Within DFT-r2SCAN, montroydite (HgO) [Pnma] (carriers: electrons, per-atom: 0.1) is found to have a T_c at 0.1 e/atom electron doping (r2SCAN) of 0.2 K, a r2SCAN superconducting transition temperature from anisotropic theory with 0.1 added electrons per atom of 0.2 K, an electron-phonon coupling strength calculated with r2SCAN for 0.1 added electrons per atom of 0.32 and an α²F-weighted log-average phonon energy from r2SCAN with 0.1 excess electrons per atom of 22.7 meV. ZnIn2SiAs4 [I-4] (carriers: electrons, per-atom: 0.1) was studied in DFT-r2SCAN (remark: the doped crystal may be unstable), where its T_c at 0.1 e/atom electron doping (r2SCAN) equals 3.9 K, its r2SCAN superconducting transition temperature from anisotropic theory with 0.1 added electrons per atom equals 4.1 K, its electron-phonon coupling strength calculated with r2SCAN for 0.1 added electrons per atom equals 0.73 and its α²F-weighted log-average phonon energy from r2SCAN with 0.1 excess electrons per atom equals 9.9 meV. Within DFT-r2SCAN, Y2O2Te [I4/mmm] (carriers: electrons, per-atom: 0.1) is found to have a T_c at 0.1 e/atom electron doping (r2SCAN) of 0.0 K, a r2SCAN superconducting transition temperature from anisotropic theory with 0.1 added electrons per atom of 0.0 K, an electron-phonon coupling strength calculated with r2SCAN for 0.1 added electrons per atom of 0.090 and an α²F-weighted log-average phonon energy from r2SCAN with 0.1 excess electrons per atom of 24.6 meV. Na2PdH4 [I4/mmm] (carriers: electrons, per-atom: 0.1) was studied in DFT-r2SCAN, where its T_c at 0.1 e/atom electron doping (r2SCAN) equals 42.3 K, its r2SCAN superconducting transition temperature from anisotropic theory with 0.1 added electrons per atom equals 43.6 K, its electron-phonon coupling strength calculated with r2SCAN for 0.1 added electrons per atom equals 1.13 and its α²F-weighted log-average phonon energy from r2SCAN with 0.1 excess electrons per atom equals 41.8 meV. Within DFT-r2SCAN, O3-NaScO2 (carriers: electrons, per-atom: 0.1) is found to have a T_c at 0.1 e/atom electron doping (r2SCAN) of 4.7 K, a r2SCAN superconducting transition temperature from anisotropic theory with 0.1 added electrons per atom of 5.2 K, an electron-phonon coupling strength calculated with r2SCAN for 0.1 added electrons per atom of 0.50 and an α²F-weighted log-average phonon energy from r2SCAN with 0.1 excess electrons per atom of 34.7 meV. BeI2 [Ibam] (carriers: electrons, per-atom: 0.1) was studied in DFT-r2SCAN, where its T_c at 0.1 e/atom electron doping (r2SCAN) equals 2.6 K, its r2SCAN superconducting transition temperature from anisotropic theory with 0.1 added electrons per atom equals 3.8 K, its electron-phonon coupling strength calculated with r2SCAN for 0.1 added electrons per atom equals 0.58 and its α²F-weighted log-average phonon energy from r2SCAN with 0.1 excess electrons per atom equals 13.8 meV. Sc2S3 [Fddd] (carriers: electrons, per-atom: 0.1) was studied in DFT-r2SCAN, where its T_c at 0.1 e/atom electron doping (r2SCAN) equals 0.0 K, its r2SCAN superconducting transition temperature from anisotropic theory with 0.1 added electrons per atom equals 0.0 K, its electron-phonon coupling strength calculated with r2SCAN for 0.1 added electrons per atom equals 0.23 and its α²F-weighted log-average phonon energy from r2SCAN with 0.1 excess electrons per atom equals 25.2 meV. MgGa2SiAs4 [I-42m] (carriers: electrons, per-atom: 0.1) was studied in DFT-r2SCAN, where its T_c at 0.1 e/atom electron doping (r2SCAN) equals 7.3 K, its r2SCAN superconducting transition temperature from anisotropic theory with 0.1 added electrons per atom equals 7.6 K, its electron-phonon coupling strength calculated with r2SCAN for 0.1 added electrons per atom equals 1.05 and its α²F-weighted log-average phonon energy from r2SCAN with 0.1 excess electrons per atom equals 8.5 meV. BaSnSeS2 [Pnma] (carriers: electrons, per-atom: 0.1) was studied in DFT-r2SCAN, where its T_c at 0.1 e/atom electron doping (r2SCAN) equals 11.1 K, its r2SCAN superconducting transition temperature from anisotropic theory with 0.1 added electrons per atom equals 11.8 K, its electron-phonon coupling strength calculated with r2SCAN for 0.1 added electrons per atom equals 1.05 and its α²F-weighted log-average phonon energy from r2SCAN with 0.1 excess electrons per atom equals 12.6 meV. RbNaAl2Te4 [P4/mcc] (carriers: electrons, per-atom: 0.1) was studied in DFT-r2SCAN, where its T_c at 0.1 e/atom electron doping (r2SCAN) equals 13.9 K, its r2SCAN superconducting transition temperature from anisotropic theory with 0.1 added electrons per atom equals 14.2 K, its electron-phonon coupling strength calculated with r2SCAN for 0.1 added electrons per atom equals 1.88 and its α²F-weighted log-average phonon energy from r2SCAN with 0.1 excess electrons per atom equals 7.6 meV. Within DFT-r2SCAN, LiBiTe2 [Fd-3m] (carriers: electrons, per-atom: 0.1) (remark: the doped crystal may be unstable) is found to have a T_c at 0.1 e/atom electron doping (r2SCAN) of 9.2 K, a r2SCAN superconducting transition temperature from anisotropic theory with 0.1 added electrons per atom of 9.6 K, an electron-phonon coupling strength calculated with r2SCAN for 0.1 added electrons per atom of 1.71 and an α²F-weighted log-average phonon energy from r2SCAN with 0.1 excess electrons per atom of 5.5 meV. Within DFT-r2SCAN, KNaAl2Te4 [P4/mcc] (carriers: electrons, per-atom: 0.1) is found to have a T_c at 0.1 e/atom electron doping (r2SCAN) of 15.2 K, a r2SCAN superconducting transition temperature from anisotropic theory with 0.1 added electrons per atom of 15.3 K, an electron-phonon coupling strength calculated with r2SCAN for 0.1 added electrons per atom of 2.19 and an α²F-weighted log-average phonon energy from r2SCAN with 0.1 excess electrons per atom of 7.1 meV.